RhTc₂ (Cmcm) was studied in r2SCAN meta-GGA, where its net magnetization equals 0.00 μB per atom.
Within r2SCAN+rVV10, HgMgPO₄ (P1̄) is found to have a net magnetization of 0.00 μB per atom.
Within r2SCAN meta-GGA, OsPS (P2₁/c) is found to have a net magnetization of 0.00 μB per atom.
Within optB86b-vdW, MoBa₂O₅ (P4mm) is found to have a net magnetization of 0.00 μB per atom.
TlSe3Cl (P2/c) was studied in r2SCAN+rVV10, where its net magnetization equals 0.00 μB per atom.
Within GGA-PBEsol, PbTlAu₂ (P6̄m2) is found to have a net magnetization of 0.00 μB per atom.
SnCs₂H₂F₄ (C2/m) was studied in r2SCAN+rVV10, where its net magnetization equals 0.00 μB per atom.
In₈Sc (I4/mmm) was studied in r2SCAN meta-GGA, where its net magnetization equals 0.00 μB per atom.
Within r2SCAN meta-GGA, potassium iodate (KIO₃) (I23) is found to have a net magnetization of 0.00 μB per atom.
Si₂B₂O₇ (P1) was studied in r2SCAN+rVV10, where its net magnetization equals 0.00 μB per atom.
Within r2SCAN+rVV10, Li₅NBr₂ (Immm) is found to have a net magnetization of 0.00 μB per atom.
Within GGA-PBEsol, LiPdH (P42/mmc) is found to have a net magnetization of 0.00 μB per atom.
Within HSE06+D3, Cd5S4Br2 (P-4m2) is found to have a net magnetization of 0.00 μB per atom.
calcium monocarbide (CaC) (Cmcm) was studied in r2SCAN meta-GGA, where its net magnetization equals 0.00 μB per atom.
SnNa₄Se₄ (P4̄2₁c) was studied in r2SCAN+rVV10, where its net magnetization equals 0.00 μB per atom.
NbGaOCl₅ (P1̄) was studied in r2SCAN meta-GGA, where its net magnetization equals 0.00 μB per atom.